Simulation summary

TaNbS4 (P-6m2) by r2SCAN+rVV10 => absorption of a small sphere in water (400 to 700 nm) 5.6 μm²/μm³, absorption of a small sphere in water (700 to 1350 nm) 2.2 μm²/μm³
tetragonal Tl₂PdRhLi₄ (P-4m2) by r²SCAN => absorption of a small sphere in water (400 to 700 nm) 32 μm²/μm³, absorption of a small sphere in water (700 to 1350 nm) 3.9 μm²/μm³
BaSr3Mg8 (P3m1) by r²SCAN => absorption of a small sphere in water (400 to 700 nm) 31 μm²/μm³, absorption of a small sphere in water (700 to 1350 nm) 3.5 μm²/μm³
rhombohedral Sn₂Pd₂ZrSc (R3m) by r²SCAN => absorption of a small sphere in water (400 to 700 nm) 9.5 μm²/μm³, absorption of a small sphere in water (700 to 1350 nm) 4.0 μm²/μm³
Ag4Au4In (I4/mmm) by r²SCAN => absorption of a small sphere in water (400 to 700 nm) 30 μm²/μm³, absorption of a small sphere in water (700 to 1350 nm) 1.2 μm²/μm³
RhPt5In2 (Pbam) by r²SCAN => absorption of a small sphere in water (400 to 700 nm) 13 μm²/μm³, absorption of a small sphere in water (700 to 1350 nm) 4.6 μm²/μm³
cubic AgZr₃ (Pm-3n) by r²SCAN => absorption of a small sphere in water (400 to 700 nm) 16 μm²/μm³, absorption of a small sphere in water (700 to 1350 nm) 3.2 μm²/μm³
tetragonal Ga₃Ir₄TiLa₂ (P-4m2) by r²SCAN => absorption of a small sphere in water (400 to 700 nm) 12 μm²/μm³, absorption of a small sphere in water (700 to 1350 nm) 4.8 μm²/μm³
monoclinic Ba₆PSe₂Cl₃ (C2/m) by r2SCAN+rVV10 => absorption of a small sphere in water (400 to 700 nm) 6.0 μm²/μm³, absorption of a small sphere in water (700 to 1350 nm) 30 μm²/μm³
tetragonal CuPd₅Fe₄ (P4/mmm) by r²SCAN => absorption of a small sphere in water (400 to 700 nm) 15 μm²/μm³, absorption of a small sphere in water (700 to 1350 nm) 5.0 μm²/μm³
orthorhombic ZnCu₃Sr (Imma) by r²SCAN => absorption of a small sphere in water (400 to 700 nm) 29 μm²/μm³, absorption of a small sphere in water (700 to 1350 nm) 4.6 μm²/μm³
monoclinic Sn₄Al₂La₃ (C2/m) by r²SCAN => absorption of a small sphere in water (400 to 700 nm) 15 μm²/μm³, absorption of a small sphere in water (700 to 1350 nm) 6.1 μm²/μm³
SrCa2YRh (P4/mmm) by r²SCAN => absorption of a small sphere in water (400 to 700 nm) 35 μm²/μm³, absorption of a small sphere in water (700 to 1350 nm) 7.8 μm²/μm³
monoclinic Rh₃YP₂ (C2/m) by r²SCAN => absorption of a small sphere in water (400 to 700 nm) 14 μm²/μm³, absorption of a small sphere in water (700 to 1350 nm) 4.5 μm²/μm³
trigonal RhMnAs₂ (P-3m1) by r²SCAN => absorption of a small sphere in water (400 to 700 nm) 17 μm²/μm³, absorption of a small sphere in water (700 to 1350 nm) 6.2 μm²/μm³
tetragonal Al₄Ir₅Zr (P4/mmm) by r²SCAN => absorption of a small sphere in water (400 to 700 nm) 14 μm²/μm³, absorption of a small sphere in water (700 to 1350 nm) 8.2 μm²/μm³